the gas-phase dissociative electron attachment e⁻ + RuH(CO)2 → RuH(CO)⁻ + CO by CCSD(T)//ωB97X-D3(BJ) (remark: not checked against measurements; a ground state's spin is unsure) => thermochemical threshold Eth(0 K) 0.46 eV
amorphous 3:1:2 indium-gallium-zinc oxide, H atom (neighbours In at 1.84 Å (which has 4 O), In at 2.25 Å (3 O); nearest O at 2.70 and 2.95 Å) at an O vacancy holding one H (charge 0; as H on metal; the missing O was bonded to 3 In; nearest metals In at 2.0 Å, In at 2.2 Å, In at 2.4 Å, Zn at 3.4 Å and Zn at 3.5 Å) by r2SCAN (remark: a learned potential made the glass; it may ionize in a larger cell; this form is never the stable one in HSE06) => local s spin magnetization inside the PAW sphere 0.016 electrons
zinc blende cadmium(II) sulfide, substitutional W on the Cd site by r2SCAN with HSE06 band edges (remark: a charge may not be stable; a further charge may be stable) => upper limit of the stable charge-state range 4 e
gas-phase dissociative ionization e⁻ + MgCl(OEt) → MgCl⁺ + OEt + 2 e⁻ by r2SCAN-D4//ωB97X-D3(BJ) (remark: not checked against measurements; a structure keeps a stray imaginary mode) => thermochemical threshold Eth(0 K) 11.53 eV
gaseous SnCl2(OEt), name: dichloro(ethoxo)tin by binary-encounter-Bethe (BEB) theory on Hartree-Fock orbitals with an ωB97M-V threshold (remark: not checked against measurements) => electron-impact ionization rate constant (Maxwellian EEDF, Te = 2 eV) 2.7e-16 m³/s, electron-impact ionization rate constant (Maxwellian EEDF, Te = 3 eV) 2.5e-15 m³/s, electron-impact ionization rate constant (Maxwellian EEDF, Te = 5 eV) 1.8e-14 m³/s, electron-impact ionization rate constant (Maxwellian EEDF, Te = 10 eV) 1e-13 m³/s
4H-carborundum [P63mc], C–Ge complex (C_Si–Ge_Si), 4H polytype, charge 0, Cs symmetry, local vibrational mode: the 4th highest of 4, mainly a stretch of C-C, in a phonon gap by r2SCAN => proportion of the vibrational mode's kinetic energy localised on the carbon neighbour with the greater share among the 2 at 1.68 Å from the defect's carbon 0.39, E_kin(atom)/E_kin(mode) for one C at 1.69 Å from the defect C 0.15, mode kinetic energy fraction on the defect C 0.13, E_kin(atom)/E_kin(mode) for C at 1.68 Å from the defect C (smaller ratio of 2 such atoms) 0.06
copper [Fm-3m], substitutional Mo-Cl pair (both on Cu sites), 108-site supercell, pair separation 4.56 Å, lattice-site separation 4.37 Å, 2 common host neighbors by r2SCAN => change in relaxation volume upon pair formation 0.0 Å³, greatest distance moved by a host atom 0.11 Å, Mo Bader charge 0.55 e, shortest molybdenum-copper distance 2.55 Å, distance of the molybdenum atom from its nominal lattice position 0.01 Å, Cl Bader charge -0.61 e
quartz (silicon(IV) oxide) [P3221], F–Ge complex (F_O–Ge_Si), q = -1 by r2SCAN => Q_Si (Bader, single atom at r = 1.5 Å from the defect centre) 3.05 e, Q_O (Bader, single atom at r = 2.3 Å from the defect centre) -1.49 e, Q_O (Bader, single atom at r = 2.6 Å from the defect centre) -1.62 e, Q_O (Bader, single atom at r = 2.7 Å from the defect centre) -1.62 e, net Bader charge of one oxygen atom located 2.8 Å from the center of the defect, for the lower-valued of 2 kinds of site there -1.62 e, mean net Bader charge of 2 oxygen atoms located 2.8 Å from the center of the defect (algebraically higher of 2 site types there) -1.48 e
amorphous InGaZnO4, O atom (bonded to 3 Ga; to 1 In and 2 Ga without the defect; 3.70 Å from the defect) at an O vacancy holding one H (charge -1; as H on metal; the missing O was bonded to 3 In and 1 Ga; nearest metals Ga at 1.5 Å, Zn at 1.9 Å, Ga at 2.2 Å, Zn at 3.2 Å and Ga at 3.3 Å) by r2SCAN (remark: not checked against measurements; a learned potential made the glass; metals trap two of the electrons, and in HSE06 such forms are almost never as stable as charge +1; without the cell's charged background, about 0.2 eV higher per unit of positive charge; with the core hole its sign may differ) => initial-state O 1s core-level binding energy shift relative to the O average in the defect-free film -0.15 eV, initial-state contribution to the O 1s binding energy shift, referenced to the same atom with no defect present -0.40 eV
MgSiO3 (amorphous), reaction Mg-O + HF → Mg-F + H-O of one molecule with one Mg-O bond, at one 3.05 Å bond picked as typical, with the attacked Mg bonded to 5 O, and the leaving O to 2 Si at angles of 77° and 149° to the bond by transition-state theory on r2SCAN+rVV10 (remark: not checked against measurements; a learned potential made the glass; other bonds change too; may be several orders of magnitude too high; the search is unsure in glasses with a metal; the attacked bond doesn't fully break; counted from a lower form of the glass; no tunnelling or back reaction) => decadic logarithm of the rate in s⁻¹, normalised per bond, with the dissolved molecules in equilibrium with 1 bar of gas at 25 °C -5.4
the reaction cyclo[CH2CH2CH2CH2CH2]* → cyclo[CH2CH2CH2CH2CH]* + H* on Al-terminated γ-TiAl(110) by RPBE//rev-vdW-DF2 (remark: not checked against measurements) => ΔE of reaction with adsorbates at infinite separation 0.51 eV
the reaction Ni(CH3C(O)CHC(CH2)O)(acac)* → Ni(acac)* + CH3C(O)CHC(CH2)O* on Si-terminated NiSi2(111), acac: acetylacetonate by rev-vdW-DF2 (remark: this method puts whole depositions too far uphill) => ΔE of reaction with adsorbates at infinite separation -0.68 eV